{"formula": "ordered RbMgBr1.5I1.5", "sg": "P-6m2, no. 187", "xc": "BLYP+D3", "CBM effective mass [mₑ]": 0.28}
{"formula": "ordered WSe1.25Te0.75", "sg": "P3m1, no. 156", "case": "iodine substituting for selenium (I_Se) (site 3 of 5), 20% I-doped", "xc": "r²SCAN", "remark": "doubtful", "cell spin magnetic moment [Bohr magnetons]": 0.161, "largest local magnetic moment (spin contribution) [Bohr magnetons]": 0.103}
{"formula": "AgAlTe2", "sg": "I-42d", "experimental value": "a = 6.309, c = 11.85 Å (chalcopyrite, 298 K)", "xc": "LDA", "a-axis lattice constant [Å]": 6.206, "cell parameter along the c axis [Å]": 12.03, "mass density [g/cm^3]": 5.591, "average nearest-neighbour interatomic distance [Å]": 2.636, "shortest interatomic contact [Å]": 2.611}
{"formula": "B2 MgY", "sg": "Pm-3m, no. 221", "case": "(110) facet, 13.4 Å thick layer", "xc": "SevenNet-0 (machine-learned potential)", "surface formation energy [J/m²]": 0.63}
{"formula": "InAl2P3", "case": "slab model of the (010) surface, t_film ≈ 12 Å, surface ∥ parent {110}_cubic, outermost P → Sb", "xc": "HSE06@PBE", "E_vac − E_VBM [eV]": 4.79}
{"formula": "CuTe2Cl", "sg": "P2_1/c, no. 14", "case": "isolated sheet, 3L", "xc": "rev-vdW-DF2", "E_vac − E_VBM [eV]": 5.24}
{"formula": "NiCuAl5", "sg": "R3m, no. 160", "case": "neutral nickel on the copper site (Ni_Cu), 28-atom supercell", "xc": "GGA-PBEsol", "DOS near EF (about ±0.4 eV) [states/eV per atom]": 0.402}
{"formula": "Si-III", "case": "neutral silicon vacancy (Vac_Si), supercell size: 32 atoms, reference: pure elements", "experimental value": "Si (Fd-3m): vacancy formation energy = 4 eV (single crystal, approximate value, deduced from VH4 complex concentration, quenching of hydrogen-doped samples)", "xc": "SCC-DFTB (tight binding)", "defect formation energy [eV]": 2.32}